When aqueous-phase scission of the zirconium–oxygen bond in Zr(OH)F2-OZr(OH)3 (a molecular model for ZrO2) by HCl (3 additional explicit water molecules, 1 M preassociated etchant, incoming ligand binds to the metal first) is calculated with ωB97M-V/C-PCM//B3LYP-D4 (remark: this method missed its lab check; includes the metal's uptake of water; the metal may hold too few waters; forms with a further bridge, which can be much lower, were left out), the Gibbs energy of the reactant complex relative to the separated reactants (25 °C) is -144.7 kJ/mol, the Gibbs energy of the first transition state relative to the separated reactants (Zr-Cl forms, 25 °C) is -123.3 kJ/mol, the Gibbs energy of the intermediate relative to the separated reactants (with the bond whole and a new group other than water on the metal, 25 °C) is -187.1 kJ/mol, the Gibbs energy of the second transition state relative to the separated reactants (Zr-O breaks, 25 °C) is -125.4 kJ/mol and the Gibbs energy of the product complex relative to the separated reactants (25 °C) is -144.9 kJ/mol.

We ran RPBE ΔSCF on r2SCAN+rVV10 geometries on a C atom (in C8H21HfO4; bonded to 2 H, O and C; C-O 1.45 Å, C-C 1.51 Å) of reacted Hf(OEt)4 (turned into C8H21HfO4 (with H from the slab, on Ru)) on Ru(0001) with one fcc-bound H atom per top-layer Ru atom (0.63 nm⁻² coverage) (remark: its lab check passed, but had no case like this; other products may be lower) and found that its core-level C 1s binding energy (from the Fermi level, calibrated to one measured line) is 286.49 eV.

We ran ωB97M-V/SMD//B3LYP-D4 on the first transition state in the aqueous cleavage of the Si-Ge bond of SiH2(GeH3)-GeH3 (a cluster model of SiGe) by HF (6 further explicit waters, etchant at 1 mol/L, associative path; at this point: Si-F forms) and found that its Si-Ge Wiberg bond order (bond to the leaving group) is 0.86, its intrinsic atomic orbital charge on the central Si is 0.48 e, its intrinsic atomic orbital charge on the leaving Ge is 0.08 e and its Si-F Wiberg bond order (forming bond) is 0.19.

When a complex of Mg replacing Si and B replacing C in 4H-SiC (space group P63mc) (on the quasi-cubic site of C and the quasi-cubic site of Si, net spin 1 μB at charge +2 and 2 μB at charge +1) is calculated with HSE06 + one-dimensional multiphonon theory (remark: it has rearranged away from the named sites; one charge is never the lowest (negative U); the same atoms are lower as another defect; from an extrapolated curve; other routes probably dominate; such values missed their lab check badly, and real capture can be far faster), the direct multiphonon capture cross-section at 150 K (hole capture at charge +1) is 2.9e-24 cm², the direct multiphonon capture cross-section at 450 K (hole capture at charge +1) is 3.4e-22 cm², the direct multiphonon capture coefficient at 300 K (hole capture at charge +1) is 4.2e-16 cm³/s and the activation energy of the capture cross-section near 300 K (hole capture at charge +1) is 0.12 eV.

We ran r2SCAN on a freestanding 0.66 nm thick membrane with (100) surface orientation, made of cubic TaN (space group Fm-3m) (number of atomic layers N = 3) (remark: this method missed its lab check on elements' work functions) and found that its work function is 3.32 eV.

When a freestanding (001)-oriented Hf0.5Zr0.5O2 thin film 6 cation layers thick, cut from the ferroelectric orthorhombic Pca2_1 phase (alternating hafnium and zirconium planes, polar c axis, 4 H2O taken up for every 26 Å² of each face, faces designated by the polarization as cut) is calculated with one-shot HSE06 on r2SCAN+rVV10 orbitals and geometries (remark: not checked against measurements; the film left that phase as it relaxed, and what it became depends on the search; some molecules are loosely bound and turn easily; sensitive to the arrangement of H; the k-mesh can miss a band edge), the ionisation energy (polarization's negative face) is 7.50 eV and the electron affinity (polarization's negative face) is 2.52 eV.

We ran LAK on r2SCAN geometries on a Ga atom (bonded to 4 O at 1.80 to 1.86 Å) in amorphous 1:2:1 indium-gallium-zinc oxide (undefected host, quenched structure no. 8) (remark: such values missed their lab check; a learned potential made the glass) and found that its quadrupole coupling C_Q of ⁷¹Ga is -14.2 MHz.

We ran optB88-vdW//rev-vdW-DF2 on Zr(CH3C(CH2)CH3)Cl3* → ZrCl3* + CH3C(CH2)CH3* on the Al-terminated D0_23-ZrAl3(110) surface (remark: the same calculation in rev-vdW-DF2 missed its lab check) and found that its activation barrier from the adsorbed reactant is 1.21 eV.

When Be on B's site next to Be on B's site in BN (space group F-43m) (in its lowest form at each charge) is calculated with HSEsol (remark: not checked against measurements), the relaxation volume (charge -1, Fermi level at the valence band top) is 5.3 Å³, the relaxation volume (charge -1, Fermi level at the conduction band bottom) is 4.8 Å³, the slope of the formation energy with tensile biaxial strain in the (001) plane (charge -1, Fermi level at the valence band top, minimum over orientations) is -248 meV/%, the slope of the formation energy with tensile biaxial strain in the (001) plane (charge -1, Fermi level at the valence band top, maximum over orientations) is -138 meV/%, the slope of the formation energy with tensile strain under uniaxial stress along [110] (charge -1, Fermi level at the valence band top, minimum over orientations) is -126 meV/% and the slope of the formation energy with tensile strain under uniaxial stress along [110] (charge -1, Fermi level at the valence band top, maximum over orientations) is -13 meV/%.

We ran LDA on rescaled PBEsol geometries on the open step along [1-100] on the (0001) surface of Ti (space group P63/mmc) (unreconstructed, one layer high, from the vicinal (11-27) surface with terraces 5.1 Å wide, mean of two alternating steps) (remark: such dipoles came out smaller than the few measured ones) and found that its step dipole moment per period (positive if it lowers the work function) is 0.630 D.

We ran a collision-limit estimate on CCSD(T)//PBE0-D3(BJ) on the gas-phase reaction RuBr → Ru + Br (remark: not checked against measurements; spin-orbit coupling is treated only roughly; the program warned about an electronic state) and found that its log10 of an upper bound on the high-pressure rate constant in s⁻¹ (200 °C) is -18.0, its log10 of an upper bound on the high-pressure rate constant in s⁻¹ (300 °C) is -12.3 and its log10 of an upper bound on the high-pressure rate constant in s⁻¹ (400 °C) is -8.3.

When paired Co_Mo and O_S substitutionals at adjacent sites in free-standing monolayer 2H-MoS2 is calculated with rev-vdW-DF2 (remark: a lower bound, as the guest's own compounds aren't counted; not checked against measurements), the formation energy when neutral (Mo-rich, with Co from hcp Co and O from O2 gas) is 0.99 eV and the formation energy when neutral (S-rich, with Co from hcp Co and O from O2 gas) is -0.35 eV.